{"compound": "RuAl", "space_group": "Pm-3m", "system": "step along [001] on the (110) surface, unreconstructed, one layer high, from the vicinal (320) surface with terraces 10.5 Å wide, second lowest-energy edge termination in PBEsol at midway chemical potentials, whose least coordinated atom is Ru with 8 neighbours, with 0.5 fewer Al atoms per period than the crystal and its terraces would have", "method": "r2SCAN+rVV10 on rescaled PBEsol geometries", "remark": "this method missed its lab check; run without spin, though a magnetic state lies lower; the unreconstructed terrace may be unstable against steps", "step formation energy per period at chemical potentials midway between the elemental limits [meV]": 1300, "ledge energy per unit length at the centre of the chemical potential window set by the pure elements [meV/Å]": 436.0, "step formation energy per period in the Ru-rich limit (μ_Ru of pure Ru) [meV]": 949, "step formation energy per period in the Al-rich limit (μ_Al of pure Al) [meV]": 1650}
{"compound": "amorphous In-Ga-Zn oxide (In:Ga:Zn = 2:1:1)", "system": "In atom (bonded to 5 O at 2.06 to 2.19 Å), defect-free, quenched sample 5", "method": "r2SCAN with semicore states", "remark": "such values missed their lab check, which had only other elements; a learned potential made the glass", "¹¹⁵In NQCC (C_Q) [MHz]": 315}
{"compound": "Si3Ge (space group P-4m2) in which Bi replaces 0.694% of the Si atoms (2.5×10²⁰ cm⁻³)", "system": "ordered alloy, periodic array of neutral dopants, site beside 2 Si and 2 Ge, at the undoped r2SCAN lattice, site symmetry mm2, no spin-orbit coupling", "method": "LAK on r2SCAN geometries", "remark": "not checked against measurements; another form is close in energy, and other methods may prefer it", "Fermi level relative to the conduction band minimum in the rigid-band model of the undoped host with the same number of electrons [eV]": 0.226, "g(EF) of the undoped host in the rigid-band model at equal electron concentration [per eV per cm³]": 2.7e+21}
{"compound": "Ni–CH3CH(CH3)NCHCHNC(CH3)CH3 bond cleavage, Ni(CH3CH(CH3)NCHCHNC(CH3)CH3)* → Ni* + CH3CH(CH3)NCHCHNC(CH3)CH3*, on Ni/Si-terminated NiSi (111)", "method": "harmonic transition-state theory on rev-vdW-DF2", "remark": "this method missed its lab check on barriers; the saddle has no imaginary mode on a rigid slab; the barrier may be far too high, as the path may not begin at the reactant's lowest pose", "decadic logarithm of the forward rate coefficient in s⁻¹ at 200 °C": 5.1, "decadic logarithm of the forward rate coefficient in s⁻¹ at 300 °C": 6.4, "decadic logarithm of the forward rate coefficient in s⁻¹ at 400 °C": 7.4}